β-Sr2SiO4 in P21/c, K substituting for Sr (8-fold site), 1 in 8 by r²SCAN -> M_tot per cell 0.997 μ_B, largest local spin magnetic moment μ_spin 0.381 μ_B
cubic barium lutetium bismuth oxide Ba2LuBiO6 in #225, neutral vacant Ba site (Va_Ba), 30-atom host supercell by r²SCAN -> M_tot per cell 2 μ_B, largest local spin magnetic moment μ_spin 0.149 μ_B
β-GaS in #194, Pb-on-S substitution (Pb_S), substitution level 1/16 by PBEsol+D3(BJ) (remark: doubtful: the moment doesn't fit the electron count, so bands are partly filled on this k-mesh) -> M_tot per cell 0.625 μ_B, largest local spin magnetic moment μ_spin 0.226 μ_B
hexagonal Li6AsSb in #187, neutral vacant Li site (Va_Li) (next to 3 Sb), 24-atom host supercell by r²SCAN (remark: doubtful) -> M_tot per cell 0.110 μ_B, largest local spin magnetic moment μ_spin 0.014 μ_B
trigonal W2SeTe3 in #164, neutral W on the Te site (W_Te) (site 1 of 3), 48-atom host supercell by mBEEF (remark: doubtful) -> M_tot per cell 0.147 μ_B, largest local spin magnetic moment μ_spin 0.030 μ_B
monoclinic Cs3RbCd2Pb2 intermetallic in #6, Al-on-Pb substitution (Al_Pb) (8-fold site), substitution level 1/8 by r²SCAN -> M_tot per cell 1 μ_B, largest local spin magnetic moment μ_spin 0.156 μ_B
M-type GdTaO4 in C2/c, Li substituting for Ta, 1 in 4 by r²SCAN -> M_tot per cell 24 μ_B, largest local spin magnetic moment μ_spin 6.928 μ_B
trigonal TlGeSbBr6 in #149, neutral Li interstitial (Li_i), 27-atom host supercell by GGA-PBEsol (remark: doubtful: the moment doesn't fit the electron count, so bands are partly filled on this k-mesh) -> M_tot per cell 0.735 μ_B, largest local spin magnetic moment μ_spin 0.076 μ_B
rhombohedral lithium lanthanum iron oxide LiLa2FeO6 in #148, Pt-on-Fe substitution (Pt_Fe), substitution level 1/4 by r²SCAN+rVV10 (remark: not the ground state) -> M_tot per cell 10 μ_B, largest local spin magnetic moment μ_spin 2.441 μ_B
triclinic niobium gallium selenide NbGa5Se9 in #1, intermediate defect pair by r²SCAN+D3(BJ) -> M_tot per cell 4 μ_B, largest local spin magnetic moment μ_spin 1.233 μ_B
monoclinic lithium tantalum oxide Li3TaO4 in #13, neutral vacant Li site (Va_Li) (site 1 of 6), 48-atom host supercell by GGA-PBEsol -> M_tot per cell 0.990 μ_B, largest local spin magnetic moment μ_spin 0.171 μ_B
CuInTe2 in I-42d, Mn substituting for In, 25% Mn by r²SCAN+rVV10 (remark: doubtful: the moment doesn't fit the electron count, so bands are partly filled on this k-mesh) -> M_tot per cell 4.11 μ_B, largest local spin magnetic moment μ_spin 4.264 μ_B
monoclinic Zn5MgSSe5 in #8, Sb-on-Zn substitution (Sb_Zn) (site 1 of 5), substitution level 1/15 by r²SCAN+D3(BJ) -> M_tot per cell 1 μ_B, largest local spin magnetic moment μ_spin 0.365 μ_B
monoclinic cesium potassium indium iodide CsKIn2I4 in #10, neutral vacant I site (Va_I) (next to 1 Cs, 3 In and 2 K), 32-atom host supercell by r²SCAN -> M_tot per cell 1 μ_B, largest local spin magnetic moment μ_spin 0.157 μ_B
Mg5CuNi2O8 in P4/mmm, neutral Mg vacancy (site 1 of 2), 32-atom cell by HSE (remark: doubtful) -> M_tot per cell 4.215 μ_B, largest local spin magnetic moment μ_spin 1.690 μ_B
dreyerite (VBiO4), Gd-on-Bi substitution (Gd_Bi), substitution level 1/6 by EV93 -> M_tot per cell 7.006 μ_B, largest local spin magnetic moment μ_spin 6.759 μ_B